Q: What does r2SCAN+rVV10 give for P21/c-phase HfO2 with 6.25% of cation sites La, 3.12% of cation sites Ce and 1.56% of O sites vacant to compensate charge (0 GPa, Hf29La2CeO63 quasirandom supercell, single configuration) (remark: not checked against measurements)?
A: The smallest of the three pseudocubic lattice parameters is 5.128 Å, the intermediate axis length of the pseudocubic unit cell is 5.231 Å and the largest pseudocubic lattice parameter is 5.272 Å.